BaTeSe3 (Pnma) by r2SCAN+rVV10 → E_above_hull 0.0 meV per atom, cohesion energy 3.60 eV atom⁻¹, density 5.33 g/cm^3, E_form (SOC) -1.028 eV atom⁻¹
MgRuIr2Ga4 (R-3m) by DFT (r2SCAN) → rigidity modulus 56.2 GPa, tensile modulus 152 GPa, Poisson ratio (ν) 0.36, density 11.5 g/cm^3, bulk modulus (K) 178 GPa, universal elastic anisotropy (AU) 1.2